First-principles data

the reaction RuCp2* → Ru(Cp)* + (Cp)* on Ru(10-15) precovered with 1.8 (Cp) per nm², 1.69 nm² cell by harmonic transition-state theory on RPBE//rev-vdW-DF2 (remark: the barrier may be too high, as the path starts above the reactants' lowest state; may be too fast, as any rise to the separated fragments isn't counted; the reactant is unbound in this method, so this means little) → log10 of the forward rate constant in s⁻¹ at 200 °C 2.7, log10 of the forward rate constant in s⁻¹ at 300 °C 4.4, log10 of the forward rate constant in s⁻¹ at 400 °C 5.7
*HN(CH3)2 → *N(CH3)2 + *H over Mo(110) by harmonic transition-state theory on RPBE//rev-vdW-DF2 → log10 of the forward rate constant in s⁻¹ at 200 °C 3.6, log10 of the forward rate constant in s⁻¹ at 300 °C 5.2, log10 of the forward rate constant in s⁻¹ at 400 °C 6.3, log10 of the reverse rate constant in s⁻¹ at 300 °C, per site at unit coverages -0.1, base-10 logarithm of the reactive sticking coefficient at 300 °C -8.1
formation of 2 O* from O2* on Rh(111) carrying 1.9 EtCp groups/nm², cell cross-section 1.57 nm^2 by harmonic transition-state theory on RPBE//rev-vdW-DF2 → log10 of the forward rate constant in s⁻¹ at 200 °C 12.2, log10 of the forward rate constant in s⁻¹ at 300 °C 12.3, log10 of the forward rate constant in s⁻¹ at 400 °C 12.4, log10 of the reverse rate constant in s⁻¹ at 300 °C, per site at unit coverages -11.2